Simulation summary

When Si3H8(ads) → SiH3SiH2(ads) + SiH3(ads) on the Si-terminated (10-12) surface of TaSi2 at a CH3 precoverage of 7.9 nm⁻² (1.53 nm² cell) is calculated with harmonic transition-state theory on rev-vdW-DF2 (remark: this method missed its lab check on clean surfaces' barriers; the surface itself rearranges; the layer rearranges into a lower form than its reference; an adsorbed state may be short-lived; it may split as it lands; the layer has a lower arrangement that the search missed; counts from the reactant's rearranged layer; the top may be too high, as its layer is in a higher form than the reactant's; further bonds break past the saddle), the log10 of the forward rate constant in s⁻¹ (200 °C) is -0.5, the log10 of the forward rate constant in s⁻¹ (300 °C) is 1.3 and the log10 of the forward rate constant in s⁻¹ (400 °C) is 2.6. When Mg on Zr's site next to Ti on Zr's site in monoclinic ZrO2 [P21/c] (charge -2, atom: O with 1 Ti at 1.80 Å, 1 Mg at 2.10 Å and 1 Zr at 2.17 Å, 1.8 Å from the defect) is calculated with DFT-r2SCAN, the Bader charge of O (ground state) is -1.20 e and the change in the Bader charge of O (from the perfect crystal) is 0.10 e. We ran r2SCAN with HSE06 band edges on interstitial Cl in Al7BN8 [Cm] (an ordered alloy, in the growth that favours it most, with chemical potentials relative to the elements of -1.63 eV for Cl) (remark: a lower state may be missing; the host itself is unstable; the chemical potentials are unsure; not checked against measurements) and found that its formation energy with Fermi level at valence band top (charge -2) is 13.19 eV and its formation energy with Fermi level at valence band top (charge -3) is 18.27 eV. When Al(C2H5)3 adsorbed on Al-terminated RuAl(100) precovered with 1.9 dmbd per nm² (1.61 nm² cell, dmbd: 2,3-dimethylbutadiene) is calculated with RPBE//rev-vdW-DF2 (remark: the same calculation in rev-vdW-DF2 missed its lab check on clean surfaces), the adsorption energy (negative if bound) is 1.28 eV. When the band of the antisymmetric Si-C stretch of CH3 bonded to Si (mixed with the rock of CH3 bonded to Si; 2 modes per cell) at the reacting site after the step Si-H* + SiMe3(NMe2) → Si-SiMe3* + HNMe2 on 4H-SiC(0001) with 1 ML of H atop the surface Si atoms (1.0 nm² cell) is calculated with r2SCAN+rVV10 (remark: the product may have lower forms), the share of the named motion in the band is 74 %. We ran harmonic transition-state theory on RPBE//rev-vdW-DF2 on the reaction Mo(N(CH3)2)4* → Mo(N(CH3)2)3* + N(CH3)2* on Si-terminated Mo5Si3(110) (remark: the barrier may be far too high, as the top wasn't joined to the reactant; no saddle, as the path falls straight to the products) and found that its log10 of the forward rate constant in s⁻¹ (200 °C) is 7.3, its log10 of the forward rate constant in s⁻¹ (300 °C) is 8.1, its log10 of the forward rate constant in s⁻¹ (400 °C) is 8.7, its log10 of the backward rate constant in s⁻¹ (300 °C, per site at unit coverages) is 1.2 and its log10 of the reaction probability per collision from the gas (300 °C) is -14.6. When a Ga atom (bonded to 4 O; 3.07 Å from the defect) at an O vacancy (charge 0; the missing O was bonded to 1 In and 2 Ga; nearest metals Ga at 1.6 Å, Ga at 1.6 Å, In at 2.9 Å, Ga at 3.1 Å and Zn at 3.1 Å) in amorphous In-Ga-Zn oxide (In:Ga:Zn = 1:2:1) is calculated with HSE06 on r2SCAN geometries (remark: such values missed their lab check; a learned potential made the glass), the quadrupole coupling C_Q of ⁷¹Ga is 17.4 MHz. When initially clean monoclinic WO3(001) with 2.8 HBr per nm² adsorbed (1.08 nm² cell) is calculated with r2SCAN+rVV10 (remark: from a provisional projection), the mean ICOHP of the intact back bonds to O before the modification (surface W bonded to 1 Br of the added atoms) is -7.01 eV and the mean ICOHP of the intact back bonds to O after the modification (surface W bonded to 1 Br of the added atoms) is -7.02 eV. We ran r2SCAN ΔSCF on r2SCAN+rVV10 geometries on a C atom (bonded to 2 H, C and S) of intact adsorbed EtSH on ZnO(10-10) (wurtzite), fluorinated, 11.9 F per square nanometre (coverage 0.75 per nm²) (remark: not checked against measurements; the surface is metastable, as it has a lower form; a bond of the surface opens) and found that its core-level C 1s binding-energy shift (relative to C bonded to 2 H, C and S in gaseous EtSH) is 0.80 eV, its initial-state part of the C 1s shift (relative to C bonded to 2 H, C and S in gaseous EtSH) is 1.90 eV and its final-state (screening) part of the C 1s shift (relative to C bonded to 2 H, C and S in gaseous EtSH) is -1.10 eV. We ran rev-vdW-DF2 on the reaction TiO(CH3CH(CH3)O)3* → TiO(CH3CH(CH3)O)2* + CH3CH(CH3)O* on N/Ti-terminated TiN(100) and found that its Ti-O distance in the transition state (breaking bond) is 3.60 Å, its magnitude of the transition state's imaginary frequency (rigid slab) is 20 cm-1, its net Bader charge on the adsorbate in the transition state is -1.25 e and its zero-point correction to the forward barrier is -0.03 eV. We ran PW6B95-D3(BJ)//ωB97X-D3(BJ) on the product complex of the gas-phase ligand exchange Co(Me-amd)2 + Zn(C2H5)2 → Co(Me-amd)(C2H5) + Zn(Me-amd)(C2H5) (quartet; Me-amd: N,N'-dimethylacetamidinate) (remark: not checked against measurements) and found that its enthalpy at 298 K relative to the separated reactants is -75.2 kJ/mol. When SiH3SiH2 adsorbed on Si-terminated C54-TiSi2(111) precovered with 5.9 I per nm² (1.36 nm² cell) is calculated with rev-vdW-DF2 (remark: the layer rearranges into a higher form than its reference, and a lower one may exist; the layer has a lower arrangement that the search missed), the net Bader charge on the adsorbate is 0.11 e, the work function change on adsorption is 0.02 eV and the highest harmonic wavenumber of the adsorbate is 2200 cm-1.